C16H2O6N16Se18S2 in P-1, No. 2
functional: r2SCAN+D4
heat of formation: 0.19 eV/atom